With r2SCAN meta-GGA, we obtain for the point defect Mn_{Co} (site 1 of 2) in barium cobaltite [R-3m] (1 in 6) a DOS near E_F (about ±0.4 eV) of 0.232 states/eV per atom, a spin polarization near the Fermi level of -83.24 %, a total magnetization of the cell of 8 μ_B and a highest spin moment of any atom of 2.542 μ_B.
With HISS, we obtain for the neutral point defect V_{Zr} (3-fold site) in Zr4GaN3 [P6_3/mmc] (48-atom cell) a DOS near E_F (about ±0.4 eV) of 0.246 states/eV per atom.
With HSE06 hybrid DFT, we obtain for the neutral point defect V_{Zn} (site 2 of 3) in Sr4Zn3Si [Pmm2] (32-atom cell) a DOS near E_F (about ±0.4 eV) of 0.626 states/eV per atom.
Calculations on the neutral point defect H_{i} in TiTaNb6 [Amm2] (32-atom cell) with OFR2 yield a DOS near E_F (about ±0.4 eV) of 1.370 states/eV per atom.
With rev-vdW-DF2, we obtain for the point defect Cu_{Au} (next to 4 Au, 6 Pd and 2 Sc) in Sc2Pd5Au5 [C2/m] (1 in 15) a DOS near E_F (about ±0.4 eV) of 0.331 states/eV per atom.
With vdW-DF-cx, we obtain for Co substituting for Al in γ-TiAl [P4/mmm] (1 in 16) a DOS near E_F (about ±0.4 eV) of 0.912 states/eV per atom, a spin polarization near the Fermi level of 0.55 %, a total magnetization of the cell of 0.489 μ_B and a highest spin moment of any atom of 0.368 μ_B.
Calculations on the neutral point defect Ga_{Zn} (site 1 of 3) in Ba2Zn4Ga3Ge [C222] (30-atom cell) with DFT (PBEsol) yield a DOS near E_F (about ±0.4 eV) of 0.411 states/eV per atom.
Calculations on the point defect Li_{Ag} in LaAg4Zn [F-43m] (1 in 16) with BEEF-vdW yield a DOS near E_F (about ±0.4 eV) of 0.467 states/eV per atom.
Calculations on a neutral Nb-on-W antisite in TiNbW2Al12 [Pmmm] (32-atom cell) with r2SCAN meta-GGA yield a DOS near E_F (about ±0.4 eV) of 0.227 states/eV per atom.
Calculations on the point defect Mo_{Zr} (14-fold site) in Zr3GeN [Cmcm] (1 in 18) with AM05 yield a DOS near E_F (about ±0.4 eV) of 0.469 states/eV per atom.
Calculations on the neutral point defect V_{Co} (14-fold site) in Ru2Co2PtAl5 [P4mm] (40-atom cell) with r2SCAN meta-GGA yield a DOS near E_F (about ±0.4 eV) of 0.424 states/eV per atom and a spin polarization near the Fermi level of 0.19 %.
Calculations on the neutral point defect Ru_{Fe} (site 1 of 3) in Sr4RuFe3O12 [P4/mmm] (40-atom cell) with HSE06 hybrid DFT (remark: doubtful: the cells may be in different spin or electronic states, so their differences needn't come from the stated change) yield a DOS near E_F (about ±0.4 eV) of 0.003 states/eV per atom and a total magnetization of the cell of 32 μ_B.
Calculations on the point defect F_{N} in Hf3Zr6N [Cmc2_1] (1 in 4) with r2SCAN meta-GGA yield a DOS near E_F (about ±0.4 eV) of 0.736 states/eV per atom.
Calculations on Cd substituting for In in Ni3In [Pm-3m] (1 in 8) with BLYP yield a DOS near E_F (about ±0.4 eV) of 1.117 states/eV per atom, a spin polarization near the Fermi level of -31.21 %, a total magnetization of the cell of 6.056 μ_B and a highest spin moment of any atom of 0.269 μ_B.
Calculations on ordered TiSi0.75Ge0.25 [P2/m] with HISS yield a DOS near E_F (about ±0.4 eV) of 0.363 states/eV per atom.
With DFT-LDA, we obtain for Sb substituting for Al (next to 3 C) in Al8C3N4 [R-3m] (1 in 24) a DOS near E_F (about ±0.4 eV) of 0.115 states/eV per atom.
Calculations on the neutral point defect H_{i} in FeCoNi4 [Pmm2] (36-atom cell) with r2SCAN meta-GGA yield a DOS near E_F (about ±0.4 eV) of 0.800 states/eV per atom, a spin polarization near the Fermi level of -66.15 %, a total magnetization of the cell of 45.3 μ_B and a highest spin moment of any atom of 3.037 μ_B.
Calculations on Zn substituting for Mg in MgNi2Cu3 [P6/mmm] (1 in 6) with r2SCAN meta-GGA yield a DOS near E_F (about ±0.4 eV) of 0.645 states/eV per atom.
Calculations on YbBi2O4I [P4/mmm] with DFT (PBEsol) (remark: doubtful: two programs disagree under PBEsol) yield a DOS near E_F (about ±0.4 eV) of 1.978 states/eV per atom.
Calculations on the neutral point defect V_{Ti} (5-fold site) in Ti5As3 [P6_3/mcm] (32-atom cell) with DFT (PBEsol) yield a DOS near E_F (about ±0.4 eV) of 0.811 states/eV per atom.
Calculations on A15 V3Pd [Pm-3n] with HISS yield a DOS near E_F (about ±0.4 eV) of 0.717 states/eV per atom.
Calculations on RuFeIrSi [F-43m] with WC yield a DOS near E_F (about ±0.4 eV) of 0.777 states/eV per atom, a spin polarization near the Fermi level of -46.45 % and a highest spin moment of any atom of 2.976 μ_B.
With DFT-LDA, we obtain for Sc7Co2Se2 [Imm2] a DOS near E_F (about ±0.4 eV) of 0.903 states/eV per atom.
Calculations on the point defect Au_{Pd} in CoPdZn6 [P4/mmm] (1 in 4) with r²SCAN+rVV10 yield a DOS near E_F (about ±0.4 eV) of 0.470 states/eV per atom.
Calculations on the point defect Ge_{Se} in 2H-niobium diselenide (1 in 16) with HSE06+D3(BJ) (remark: doubtful: the cells may differ in a second way, such as a distortion that only some of them made, so their differences needn't come from the stated change) yield a DOS near E_F (about ±0.4 eV) of 0.398 states/eV per atom.
Calculations on Sn substituting for Ga in HfGaAl [P4/nmm] (1 in 8) with optB88-vdW yield a DOS near E_F (about ±0.4 eV) of 0.424 states/eV per atom.
Calculations on ZrWN [P4/nmm] with HSE12 yield a DOS near E_F (about ±0.4 eV) of 0.652 states/eV per atom.
With HSE12s, we obtain for the neutral point defect V_{Al} (next to 8 Co) in Co3NiAl4 [P4/mmm] (32-atom cell) a DOS near E_F (about ±0.4 eV) of 0.216 states/eV per atom, a spin polarization near the Fermi level of -6.43 % and a highest spin moment of any atom of 1.763 μ_B.
Calculations on WPd12 [Im-3] with HSE06 hybrid DFT yield a DOS near E_F (about ±0.4 eV) of 0.689 states/eV per atom.
With HSE12s, we obtain for the point defect K_{Sr} in Sr2Pt3Ga4Sn [P-4m2] (1 in 8) a DOS near E_F (about ±0.4 eV) of 0.396 states/eV per atom.
Calculations on Ti5Se4 [I4/m] with r²SCAN+D3(BJ)-ATM yield a DOS near E_F (about ±0.4 eV) of 0.722 states/eV per atom.
With r²SCAN+rVV10, we obtain for Mn3CuAl4 [P4/mmm] a DOS near E_F (about ±0.4 eV) of 0.427 states/eV per atom, a spin polarization near the Fermi level of -22.26 % and a highest spin moment of any atom of 2.986 μ_B.